Q: What does r2SCAN+D4 give for Sbᵢ× in Al₅P₃Sb₂ in Imm2 (50-atom simulation cell, with respect to the elemental phases) (remark: doubtful: it includes the strain energy of another functional's geometry)?
A: The formation energy is 4.07 eV.

Task: estimate the SevenNet-0 (machine-learned potential) result for Vac_N× (next to 1 Al and 3 Ga) in Ga₅AlN₆ in C222 (24-atom simulation cell, with respect to the elemental phases).
Answer: formation energy 4.82 eV

Task: estimate the SevenNet-l3i5 (machine-learned potential) result for Vac_Mo× (next to 4 Mo and 4 Ta) in Ta₅Mo₃ in Pmm2 (32-atom supercell, Mo-rich conditions).
Answer: formation energy 2.73 eV

Task: estimate the r²SCAN result for Vac_Al× (4-fold site) in LaAl₃Si in I4mm (25-atom simulation cell, with respect to the elemental phases).
Answer: formation energy 0.58 eV

Q: What does GGA-PBEsol give for Baᵢ× in Ba₄As in I4/m (25-atom supercell, Ba-rich conditions)?
A: The formation energy is 1.28 eV.

Task: estimate the GGA-PBEsol result for Vac_C× in CsCoC₄O₄ in I4̄ (40-atom simulation cell, with respect to the elemental phases).
Answer: formation energy 1.75 eV

Task: estimate the GGA-PBEsol result for a neutral Al vacancy (site 4 of 4) in Al6As5Sb in R3 (48-atom cell, from the pure elements).
Answer: formation energy 3.95 eV

Q: What does r2SCAN+rVV10 give for Vac_N× (site 2 of 5) in Ga₈N₇P in Cm (32-atom simulation cell, with respect to the elemental phases)?
A: The formation energy is 3.14 eV.

Q: What does SevenNet-0 (machine-learned potential) give for Vac_Ir× (8-fold site) in Ir₃InAl₂ in P4/mmm (24-atom simulation cell, with respect to the elemental phases)?
A: The formation energy is 1.15 eV.

Task: estimate the HSE result for Hᵢ× in Y₂RuNiGa₄ in Amm2 (32-atom simulation cell, with respect to the elemental phases) (remark: doubtful: it includes the strain energy of another functional's geometry).
Answer: formation energy -0.37 eV

Task: estimate the HSE result for Vac_Ge× in SnGeTe₂ in Fdd2 (32-atom simulation cell, with respect to the elemental phases) (remark: doubtful: it includes the strain energy of another functional's geometry).
Answer: formation energy 0.54 eV

Q: What does MACE-MPA-0 (machine-learned potential) give for Hᵢ× in BaCuZnAl in R3m (32-atom simulation cell, with respect to the elemental phases)?
A: The formation energy is -0.58 eV.